First-principles data

Si substituting for Sc at the coincidence interface of Al3Sc(111) with Ti(0001), one solute atom per 0.87 nm², matched at 1:4 surface cells, rotated by 0°, Ti strained by -1.6% and -1.6% by r²SCAN (remark: not checked against measurements; an idealized interface, with no sites tried inside the Ti; the conductor would break within itself first) → free-surface segregation energy from a substitutional site in bulk Al3Sc (negative if bound) (solute on the Ti fracture surface) -1.16 eV
Sc substituting for Al at the coincidence interface of Al3Sc(111) with Si-terminated 3C-SiC(111), one antisite atom per 1.16 nm², matched at 4:13 surface cells, rotated by 13.9°, SiC strained by 4.1% and 4.1% by r²SCAN (remark: not checked against measurements; an idealized interface, with no sites tried inside the SiC; the conductor would break within itself first) → free-surface segregation energy from a substitutional site in bulk Al3Sc (negative if bound) (antisite atom on the Al3Sc fracture surface) -0.66 eV
P in place of an interfacial Al atom in the Al$_{3}$Sc(111)/Ru(0001) coincidence cell, interfacial solute density of one atom per 0.87 nm², 3:13 surface cells in coincidence at 16.1°, ruthenium layer strained by 2.7% and 2.7% by r²SCAN (remark: not checked against measurements; an idealized interface, with no sites tried inside the Ru; the conductor would break within itself first) → free-surface segregation energy from a substitutional site in bulk Al3Sc (negative if bound) (solute on the Ru fracture surface) -1.59 eV
Si substituting for Al at the coincidence interface of Al3Sc(111) with O-terminated α-quartz SiO2(0001), one solute atom per 0.87 nm², matched at 3:4 surface cells, rotated by 30°, SiO2 strained by 1.7% and 1.7% by r²SCAN (remark: not checked against measurements; an idealized interface, with no sites tried inside the SiO2; the partner has distorted; a lower structure may exist; the conductor would break within itself first; the fracture surfaces are metastable; the bare oxygen-rich face may have a lower form) → free-surface segregation energy from a substitutional site in bulk Al3Sc (negative if bound) (solute on the Al3Sc fracture surface) -0.58 eV
P substituting for Sc at the coincidence interface of Al$_{3}$Sc(111) with N-terminated WC-type TaN(0001), A = 0.87 nm² per solute, coincidence lattice of 1:4 surface meshes, azimuthal rotation 0°, TaN strained by -1.6% and -1.6% by r²SCAN (remark: not checked against measurements; an idealized interface, with no sites tried inside the TaN; the conductor would break within itself first; the fracture surfaces are metastable) → free-surface segregation energy from a substitutional site in bulk Al3Sc (negative if bound) (solute on the Al3Sc fracture surface) -1.15 eV
Si substituting for Al at the coincidence interface of Al3Sc(111) with Ti-terminated TiN(111), one solute atom per 0.87 nm², matched at 1:4 surface cells, rotated by 0°, TiN strained by -3.4% and -3.4% by r²SCAN (remark: not checked against measurements; an idealized interface, with no sites tried inside the TiN; the conductor would break within itself first) → free-surface segregation energy from a substitutional site in bulk Al3Sc (negative if bound) (solute on the Al3Sc fracture surface) -0.56 eV